First-principles data

With r²SCAN, we obtain for ZB GaN containing 33.3% dysprosium (cation basis) (zero stress, one Ga32Dy16N48 special quasirandom structure (SQS)) (remark: not checked against measurements) an a of 4.750 angstrom. Calculations on polar orthorhombic ZrO2 (space group 29) with cation-site Gd at 6.25% and compensating O vacancies on 1.56% of the O sublattice ((001)-oriented film, ε = +2% (biaxial), one Zr30Gd2O63 special quasirandom structure, monodomain, x1 along the long cell axis, x3 along P referenced to fluorite) with LDA (remark: not checked against measurements) yield a d33,f along the film normal of -5.79 pm/V. With LAK on r²SCAN geometries, we obtain for an In atom (bonded to 5 O; 3.13 Å from the defect) at interstitial H (charge -1; as H on metal; nearest metals Zn at 1.6 Å, In at 1.9 Å, In at 2.4 Å, In at 3.1 Å and In at 3.2 Å) in a-InGaZnO (In:Ga:Zn = 4:2:3) (remark: such values missed their lab check, which had only other elements; a learned potential made the glass; usually not the lowest form at this charge; includes a lasting rearrangement of the glass) an indium-115 quadrupolar coupling C_Q of 136 MHz. Calculations on a t-ZrO2 (112) slab in vacuum (P42/nmc, 8 cation layers) (planes indexed in a 3.6 Å × 3.6 Å × 5.2 Å cell, peroxide-type O adatom coverage of 1 per 37 Å² cell on each face) with r²SCAN+rVV10 (remark: the same calculation in HSE06 missed its lab check; the k-mesh can miss a band edge) yield an IP (bulk VBM, average of both sides) of 7.46 eV. With r²SCAN+rVV10//rev-vdW-DF2, we obtain for the reaction SiF3* → SiF2* + F* on Si-terminated C54-TiSi2(111) (remark: not checked against measurements) a reaction energy with each species adsorbed separately of 0.57 eV. With ωB97M-V//ωB97X-D3(BJ), we obtain for the gas-phase dissociation SeH(NCO)⁺ → SeH⁺ + NCO (remark: not checked against measurements) an energy change on dissociation at 0 K of 3.09 eV. With ωB97M-V//PBE0-D3(BJ), we obtain for the gas-phase reaction [Y(SiMe3)3]2 → 2 Y(SiMe3)3 (remark: not checked against measurements) a ΔH_298K of dissociation of 378.4 kJ mol⁻¹, a ΔrG (298 K, 1 bar) of 296 kJ mol⁻¹, a ΔrG (500 K, 1 bar) of 244 kJ mol⁻¹ and a ΔrG (700 K, 1 bar) of 195 kJ mol⁻¹. Calculations on a 4-atom Co cluster on Cu(100) (lowest form found, unreacted with the surface) with r²SCAN+rVV10 (remark: this method missed its lab check; the reference is hcp Co, though this method puts fcc lower) yield a formation energy per atom with respect to bulk metal of 1.04 eV. With r²SCAN+rVV10, we obtain for Si dangling bond back-bonded to two Si and one O near the interface of the HfO2/SiO2/Si(001) stack (0.6 Å into the Si from interface 1, the upper (001) face of Si against SiO2, total charge 0, reaction: Si-H + NH3 → Si-NH2 + H2) (remark: one path at one site in one model; an end point may not be fully relaxed; not checked against measurements) an E_rel of the initial state (ref. charge-neutral passivated site alone and free NH3) of 0.15 eV, an E(TS) w.r.t. isolated passivated site (q = 0) + gas-phase NH3 of 1.53 eV and an energy of the final configuration relative to an isolated uncharged passivated centre and one NH3 molecule in vacuum of 0.07 eV. Calculations on tricarbonyl(cycloheptatriene)molybdenum adsorbed on a full inhibitor layer of acetic acid (bound by AcOH + OH* → C2H3O2* + H2O; 5.4 per nm²) on a-Al2O3 with an OH site density of 7.2 sites/nm² (A = 1.11 nm² per cell) with transition-state theory on r²SCAN+rVV10 (remark: not checked against measurements; one patch of a glass that a learned potential made; the reference layer relaxed to a lower form; the slab has a lower form; with estimated vibrations) yield an Arrhenius Ea for molecular desorption at 250 °C of 0.62 eV, a log10 of the prefactor of molecular desorption in s⁻¹ at 250 °C of 17.9, a lg(k_des/s⁻¹), molecular desorption, T = 150 °C of 10.5, a lg(k_des/s⁻¹), molecular desorption, T = 250 °C of 11.9 and a lg(k_des/s⁻¹), molecular desorption, T = 350 °C of 12.9. With r²SCAN, we obtain for H in an interstitial position (H_i) in wurtzite indium nitride (No. 186) (charge state +1) (remark: rough, as an atom is too loosely held to be harmonic) a bond-stretching force constant k between H and its nearest N neighbor of 36.0 eV/Å², a H–In stretching force constant for the 2 nearest In neighbors of 2.8 eV/Å², a H–In stretching force constant for the 3rd nearest In atom of 2.7 eV/Å² and a H–N stretching force constant for the 2nd to 3rd nearest N atoms of -0.2 eV/Å². Calculations on Ce-alloyed polar Pca2₁ Hf0.5Zr0.5O2 with Ce on 12.5% of cation sites (0 GPa, Hf14Zr14Ce4O64 quasirandom supercell, single configuration, single domain, 1-axis on the long axis, 3-axis on the polarization vector as defined from cubic fluorite) with LDA (remark: not checked against measurements) yield a piezoelectric coefficient d33 of -3.6 pm/V, a piezoelectric coefficient d31 of -0.3 pm/V, a piezoelectric coefficient d32 of -2.0 pm/V, a piezoelectric coefficient d15 of -0.7 pm/V, a piezoelectric coefficient d24 of 9.0 pm/V and a d33,f of a substrate-clamped film along the c axis of -4.51 pm/V. With B3LYP-D4/C-PCM with no outer waters, we obtain for aqueous-phase [Bi(C2O4)(H2O)6]+ (square antiprismatic, singlet, ligand bound by 2 carboxyl O; ligand, in any protonation state: oxalate) a largest harmonic vibrational wave number ν̃ of 3833 1/cm. Calculations on the reaction cyclo[C(CH2CH)CH(O)CHCHCHCH]* → cyclo[C(CHCH)CH(O)CHCHCHCH]* + H* on Ru(10-11) with r²SCAN+rVV10//rev-vdW-DF2 (remark: the same calculation in rev-vdW-DF2 missed its lab check) yield a forward barrier Ea,fwd, referenced to the adsorbed reactant of 0.33 eV. With r²SCAN-D4//ωB97X-D3(BJ), we obtain for dissociative electron capture by gaseous CFI3 to give CFI2 + I⁻ (remark: not checked against measurements) a minimum energy thermochemically required for the reaction at 0 K of -1.39 eV. With rev-vdW-DF2, we obtain for Ir(PF3)2* → Ir(PF3)* + PF3* on Si-terminated IrSi(011) (b < a < c) a stretched Ir-P bond length in the TS geometry (bond breaking) of 2.37 angstrom, a transition-state imaginary-mode wavenumber with immobile slab atoms, sign dropped of 57 1/cm, a net Bader charge of the adsorbate at the transition state of -0.65 e and a ZPE difference between transition state and initial state of -0.03 eV. Calculations on a Si atom (bonded to 4 O, and to Ni of the surface) of intact adsorbed Si(OEt)4 on clean (110)-oriented NiAl surface (areal coverage of 1.08 per square nanometer) with PBEsol ΔSCF on r²SCAN+rVV10 geometries (remark: not checked against measurements; partly dissociated, with a bond stretched by over 18%) yield a core-level Si 2p3/2 binding-energy shift (relative to Si bonded to 4 O in gaseous Si(OEt)4, after adding the adsorbate-free surface's work function) of -0.91 eV. With rev-vdW-DF2, we obtain for the net ALD reaction MoCl4(g) + 12 SiHCl3(g) → MoSi2(s) + 6 H2(g) + 10 SiCl4(g) (remark: this method missed its lab check, putting depositions too far uphill) an electronic energy change of the reaction, ΔE of -3.88 eV, a reaction Gibbs energy at 200 °C with all gaseous species at partial pressures of 1 bar of -4.47 eV, a reaction Gibbs energy at 300 °C with all gaseous species at partial pressures of 1 bar of -4.54 eV and a reaction Gibbs energy at 400 °C with all gaseous species at partial pressures of 1 bar of -4.62 eV. Calculations on an ordered monolayer of the carboxylic acid C13H26O2 (R-COOH → RCOO* + ½ H2, R = dodecyl) on bare W(110) (4.04 molecules per nm², 2 per cell) with rev-vdW-DF2 (remark: this kind of calculation missed its lab check) yield a coating thickness t (highest atom of the surface before coating to highest atom of the monolayer, H ignored) of 13.9 angstrom. Calculations on an Al atom (bonded to 4 O at 1.78 to 1.86 Å; 5.3 Å into the amorphous Al2O3 from the interface at the C face (000-1) of 4H-SiC) in a stack of Al2O3 layer on the 4H-SiC(0001) surface with r²SCAN ΔSCF on HSE06 geometries (remark: atoms' shifts narrowly missed their lab check; one small model of the interface; the frozen core made Al's shifts 12% off in test molecules) yield an aluminum 2p binding energy minus its average over the interior of the amorphous Al2O3 layer of 0.52 eV. Calculations on the tetragonal (P42/nmc) phase of HfO2 doped with Sc on 6.25% of cation sites, with 1.56% of the O sites vacant for charge compensation (εxx = εyy = -1% referred to the polar phase's (111) plane, this phase's own lowest-energy orientation, one SQS realization, Hf30Sc2O63) with r²SCAN+rVV10 (remark: not checked against measurements; the tetragonal cell is distorted, and is tetragonal only on average) yield a smallest pseudocubic lattice constant of 5.072 angstrom, an intermediate pseudocubic lattice parameter of 5.076 angstrom and a longest pseudocubic lattice parameter of 5.142 angstrom. Calculations on a surface O atom (bonded to H and Si, and to Hf of the adsorbate; level with the adsorbate-free surface's top heavy atom) beside the adsorbed product of the step O-Hf(NEtMe)3* + H → O-Hf(NEtMe)2(NMeCHMe)* + H2 (earlier: Hf(NEtMe)4 binds at O-H and loses NEtMe as HNEtMe) on α-cristobalite SiO2(101) surface with 4.9 single silanol groups per nm² (areal coverage of 0.61 per square nanometer) with r²SCAN on r²SCAN+rVV10 geometries (remark: the product may have lower forms; less sure, as electrons probably drifted into a level that the hole pulls down) yield a Bader charge on O in the core-hole state, including the charge of the hole of -0.92 e. Calculations on an O vacancy near the interface of amorphous Al2O3 on amorphous SiO2 (5.2 Å into the amorphous Al2O3 from interface 1, at a site bonded to 4 Al) with HSE (remark: one site in one model) yield a M_tot (spin) for charge state +1 of 1 Bohr magnetons, a shortest Al···Al separation across the vacancy, charge state +1 of 2.92 angstrom and a Hirshfeld spin moment of the Al atom carrying the most spin, charge state +1 of 0.28 Bohr magnetons. Calculations on the reaction N-SiH2Cl* + H → N-SiHCl* + H2 (hydrogen abstraction by a radical; following N-H* + SiH2Cl2 → N-SiH2Cl* + HCl; the grafted Si is bonded to one NH of the surface) on β-Si3N4(0001) with 6.0 NH2 and 6.0 NH per nm² (1.50 nm² cell) with ωB97M-V//r²SCAN+rVV10 with a CCSD(T) cluster correction (remark: not checked against measurements) yield a binding energy before reaction (negative if bound) of 0.01 eV, a reaction energy from separated reactants to separated products of -0.50 eV, a ΔE_rxn from the separated reactants to the adsorbed products, prior to desorption of -0.55 eV and an energy of desorption of the gaseous product of 0.06 eV. Calculations on the gas-phase ion-pair formation e⁻ + SbH3 → SbH2⁺ + H⁻ + e⁻ with ωB97M-V//ωB97X-D3(BJ) (remark: not checked against measurements) yield a minimum energy thermochemically required for the reaction at 0 K of 10.65 eV. With rev-vdW-DF2//r²SCAN+rVV10, we obtain for WCl6 on the bare p(2×2)-reconstructed Si(100) surface with buckled dimers (coverage 0.85 per nm², reacted: split into WCl3 (on Si) and 3 × Cl (on Si), 3 W-Cl bonds opened) (remark: the same calculation in r2SCAN+rVV10 missed its lab check; other products may be lower) a ΔE_ads, reactive, from the gas phase (exothermic < 0) of -4.79 eV. Calculations on the reaction [FeF5(H2O)]²⁻ + F⁻ ⇌ [FeF6]³⁻ + H2O in aqueous solution with r²SCAN-D4/SMD//B3LYP-D4 with no outer waters (remark: the same calculation in ωB97M-V/SMD missed its lab check; the method's mean absolute error on like measurements is 8.8 log units) yield a log10 of the association constant at 25 °C of 5.4. Calculations on the unimolecular decomposition of ClO3F(g) to ClO3(g) and F(g) with B2GP-PLYP-D3(BJ)//ωB97X-D3(BJ) (remark: not checked against measurements) yield a BDE at 0 K of 2.58 eV. Calculations on the gas-phase reaction CH3F → CH3 + F with a collision-limit estimate on PBE0-D3(BJ) (remark: not checked against measurements) yield a log10 of the upper limit to the high-pressure-limit rate constant (s⁻¹) at 200 °C of -32.7, a log10 of the upper limit to the high-pressure-limit rate constant (s⁻¹) at 300 °C of -24.0 and a log10 of the upper limit to the high-pressure-limit rate constant (s⁻¹) at 400 °C of -17.8. Calculations on interstitial S inside the layer in free-standing monolayer WS2 (2H) under 2% biaxial compression with HSE (remark: the same atoms are lower as another defect; such sites, shapes and spins missed their lab check) yield a total magnetic moment (spin only) in charge state +2 of 0.0 Bohr magnetons, a total magnetic moment (spin only) in charge state +1 of 1 Bohr magnetons and a total magnetic moment (spin only) in charge state 0 of 0.0 Bohr magnetons. With r²SCAN, we obtain for an O atom (neighbours In at 2.06 Å (which has 5 O), In at 2.17 Å (5 O), In at 2.23 Å (5 O), In at 2.45 Å (6 O)) in In2O3 with an amorphous structure (melt-quench model no. 2, without defects) (remark: not checked against measurements; a learned potential made the glass) an O 1s binding energy shift without final-state effects, relative to the O average in the defect-free film of 0.26 eV. Calculations on an unsupported 6-cation-layer (010) slab cleaved from ferroelectric o-HfO2 (Pca21) (polar axis: c, adsorbed HCl: 2 per face, cell area: 26 Å²) with HSE06 on r²SCAN+rVV10 geometries (remark: not checked against measurements; sensitive to the arrangement of H; the k-mesh can miss a band edge) yield an IP (average of both sides) of 8.61 eV, an electron affinity χ (two-surface average) of 3.41 eV and a calculated bandgap energy (counting any surface states) of 5.20 eV.